Calculated properties

Q: What does LDA+U give for the (10-11) TiO2 surface (P3121) (7.8 Å thick film)?
A: The E_vac − E_CBM is 4.32 eV.
In the lab, TiO2 (rutile, P42/mnm) shows an electron affinity of 4 eV (single crystal, derived from Au barrier height, assuming effective mass 9 m0, Au Schottky barrier).

Q: What does GGA-PBEsol give for the (11-20) ScTlSe2 surface (R-3m) (7.8 Å thick film)?
A: The E_vac − E_CBM is 3.53 eV.